[PET-OMat-S (machine-learned potential)] GaAl2P3 (Imm2): cell volume per atom = 20.9 Å³ per atom